Computed values

With DFT (r2SCAN), we obtain for monoclinic vanadium chromium carbide (V₂Cr₂C₃) (C2/m) an elastic constant (C44) of 148 GPa, an elastic constant (C55) of 84.3 GPa, an elastic constant (C66) of 182 GPa, an elastic constant (C15) of 27.7 GPa, an elastic constant (C25) of 10.0 GPa and an elastic constant (C35) of 4.0 GPa. Calculations on triclinic barium platinum oxide (Ba₂Pt₇O₁₈) (P1̄) with DFT (r2SCAN) yield an elastic constant (C11) of 244 GPa, an elastic constant (C12) of 101 GPa, an elastic constant (C13) of 92.8 GPa, an elastic constant (C22) of 270 GPa, an elastic constant (C23) of 105 GPa and an elastic constant (C33) of 206 GPa. With DFT (r2SCAN), we obtain for tetragonal cesium copper fluoride (Cs₂CuF₆) (I4/mmm) (remark: elastically unstable) an elastic constant (C11) of 29.1 GPa, an elastic constant (C12) of 13.2 GPa, an elastic constant (C13) of 14.4 GPa, an elastic constant (C33) of 29.1 GPa, an elastic constant (C44) of 7.4 GPa and an elastic constant (C66) of -11.8 GPa. Calculations on hexagonal terbium manganese phosphide (Tb₂Mn₁₂P₇) (P6̄) with DFT (r2SCAN) yield an elastic constant (C11) of 193 GPa, an elastic constant (C12) of 35.0 GPa, an elastic constant (C13) of 44.7 GPa, an elastic constant (C33) of 167 GPa and an elastic constant (C44) of 83.6 GPa. With DFT (r2SCAN), we obtain for monoclinic scandium titanium nitride (ScTi₅N₄) (C2/m) an elastic constant (C46) of -11.6 GPa. With DFT (r2SCAN), we obtain for RhSbF6 (Fm-3m) an elastic constant (C11) of 236 GPa, an elastic constant (C12) of 22.6 GPa and an elastic constant (C44) of 11.0 GPa. With r2SCAN+rVV10, we obtain for YSc2Te (Cmcm) an elastic constant (C44) of 37.6 GPa, an elastic constant (C55) of 59.9 GPa and an elastic constant (C66) of 47.0 GPa. Calculations on triclinic AgC₃O₂N₄H₃ (P1̄) with r2SCAN+rVV10 yield an elastic constant (C24) of 3.3 GPa, an elastic constant (C25) of -6.7 GPa, an elastic constant (C26) of -7.9 GPa, an elastic constant (C34) of 5.1 GPa, an elastic constant (C35) of 3.2 GPa and an elastic constant (C36) of -4.9 GPa. Calculations on orthorhombic intermetallic Zr₂Zn₃Ga₃ (Pmmm) with DFT (r2SCAN) yield an elastic constant (C11) of 212 GPa, an elastic constant (C12) of 60.9 GPa, an elastic constant (C13) of 67.2 GPa, an elastic constant (C22) of 207 GPa, an elastic constant (C23) of 62.9 GPa and an elastic constant (C33) of 216 GPa. With DFT (r2SCAN), we obtain for monoclinic intermetallic Sr₃Rh₄Cu₂ (C2/m) an elastic constant (C11) of 115 GPa, an elastic constant (C12) of 33.7 GPa, an elastic constant (C13) of 48.7 GPa, an elastic constant (C22) of 161 GPa, an elastic constant (C23) of 66.7 GPa and an elastic constant (C33) of 149 GPa. With r2SCAN+rVV10, we obtain for triclinic Pb₄BiO₄(PO₄) (P1̄) an elastic constant (C44) of 25.6 GPa, an elastic constant (C55) of 16.8 GPa, an elastic constant (C66) of 39.8 GPa, an elastic constant (C14) of -0.1 GPa, an elastic constant (C15) of 8.9 GPa and an elastic constant (C16) of 0.4 GPa. With DFT (r2SCAN), we obtain for W3Ru (Pm-3n) an elastic constant (C11) of 615 GPa, an elastic constant (C12) of 173 GPa and an elastic constant (C44) of 102 GPa. With DFT (r2SCAN), we obtain for Hf2Co2In (Immm) an elastic constant (C44) of 36.0 GPa, an elastic constant (C55) of 66.4 GPa and an elastic constant (C66) of 45.2 GPa. Calculations on orthorhombic niobium arsenide (NbAs) (Pnma) with DFT (r2SCAN) yield an elastic constant (C11) of 218 GPa, an elastic constant (C12) of 83.7 GPa, an elastic constant (C13) of 143 GPa, an elastic constant (C22) of 187 GPa, an elastic constant (C23) of 117 GPa and an elastic constant (C33) of 243 GPa. With DFT (r2SCAN), we obtain for CoNiCuAl (F-43m) an elastic constant (C11) of 199 GPa, an elastic constant (C12) of 146 GPa and an elastic constant (C44) of 142 GPa. With DFT (r2SCAN), we obtain for monoclinic Pb(N₃)Cl (P2₁/m) an elastic constant (C11) of 94.3 GPa, an elastic constant (C12) of 33.7 GPa, an elastic constant (C13) of 27.0 GPa, an elastic constant (C22) of 66.5 GPa, an elastic constant (C23) of 40.2 GPa and an elastic constant (C33) of 59.2 GPa.